Calculated properties

Compound; System; Functional; Remark; ΔE_rxn (separated reactants → separated products) [eV]
amorphous HfO2 film surface with an areal OH density of 6.7/nm²; "reaction O-H* + Hf(NMe2)4 → O-Hf(NMe2)3* + HNMe2 (Hf(NMe2)4 = tetrakis(dimethylamido)hafnium) at a full inhibitor layer of benzoic acid (bound by PhCOOH + OH* → C7H5O2* + H2O; 5.0 per nm²), less one molecule per cell,, cell footprint 1.19 nm²"; HSE06-D3(BJ)//r²SCAN+rVV10; "not checked against measurements; a surface atom is drawn up, over an unknown barrier; includes a rearrangement of the surface; one patch of a glass that a learned potential made; other bonds change too; the inhibitors move aside, over an unknown barrier"; 0.69